Computed values

Au4Sn3 (I4/mmm, no. 139) / BEEF-vdW / DOS near EF (about ±0.2 eV) 0.381 states/eV per atom
C3Ta2WZr (R3m, no. 160) / DFT-HSE06 / DOS near EF (about ±0.2 eV) 0.274 states/eV per atom
Au3BaIn (I4mm, no. 107) / rev-vdW-DF2 / DOS near EF (about ±0.2 eV) 0.398 states/eV per atom
W5Nb3 (Pm) / HSEsol / DOS near EF (about ±0.2 eV) 0.699 states/eV per atom
FeSi (P63/mmc, no. 194) / r2SCAN+SOC / DOS near EF (about ±0.2 eV) 0.713 states/eV per atom / largest local spin magnetic moment μ_spin 2.211 μB / max. abs. orbital moment on a single atom 0.065 μB / energy relative to the CsCl-type phase 644.7 meV per atom
CNSi2Zr4 (P-3m1, no. 164) / DFT-HSE06 / DOS near EF (about ±0.2 eV) 0.316 states/eV per atom
Au2In (Cmcm, no. 63), keeping the Li2In lattice / DFT-r2SCAN / DOS near EF (about ±0.2 eV) 0.252 states/eV per atom / directionally averaged bare plasma frequency 8.013 eV / direction-averaged ρλ 10.34 10⁻¹⁶ Ω m²
black P / DFT (LDA) / DOS near EF (about ±0.2 eV) 0.054 states/eV per atom
IrMoTiZr (F-43m, no. 216) / TPSS / DOS near EF (about ±0.2 eV) 0.849 states/eV per atom / mean Fermi velocity ⟨vF⟩ 3.598 10⁵ m/s
InGaPSb (P3m1), -3% biaxial strain in the (0001) plane, other dimensions held / DFT (LDA) / DOS near EF (about ±0.2 eV) 0.199 states/eV per atom / mean Fermi velocity ⟨vF⟩ 3.822 10⁵ m/s
CrHf2In (P4/mmm, no. 123), +2.4% strain along the [100] axis, no transverse cell relaxation / DFT-HSE06 / DOS near EF (about ±0.2 eV) 0.366 states/eV per atom / mean Fermi velocity ⟨vF⟩ 4.590 10⁵ m/s / energy relative to the unstrained structure 7.541 meV per atom / σ (uniaxial, tension positive) 5.073 GPa
In4N3Sb (Pmm2, no. 25) / DFT-r2SCAN / DOS near EF (about ±0.2 eV) 0.166 states/eV per atom